B24C5As (Cm), mid pair / HSE (remark: doubtful: the cells may differ in a second way, such as a distortion that only some of them made, so their differences needn't come from the stated change) / computed maximum gap around the Fermi energy 1.294 eV / computed gap between the highest occupied and lowest unoccupied levels 1.294 eV